{"compound": "Sb2STe2", "space_group": "R-3m, no. 166", "method": "r²SCAN+rVV10", "remark": "doubtful: the gap is so narrow that the bands may be inverted", "m_h* (harmonic average over directions) [m_e]": 0.101}
{"compound": "half-Heusler TiPtGe", "space_group": "F-43m, no. 216", "system": "ε_biax = +2.4% in the (110) plane, all other strains zero", "method": "DFT (r2SCAN)", "m_h* (harmonic average over directions) [m_e]": 0.601, "strain energy per atom [meV atom⁻¹]": 22.79, "mean biaxial stress (tension positive) [GPa]": 8.188}